{"compound": "Br3Cs2F3In2", "space_group": "R3m", "system": "+3.6% biaxial strain in the (0001) plane, other dimensions held", "method": "DFT-LDA", "hole conductivity effective mass (directional harmonic mean) [m₀]": 1.294, "strain energy E_s [meV/atom]": 11.33, "avg. in-plane stress (+ = tension) [GPa]": 1.786}
{"compound": "MoTe4W", "space_group": "P-6m2", "method": "optB88-vdW", "remark": "doubtful", "hole conductivity effective mass (directional harmonic mean) [m₀]": 1.311}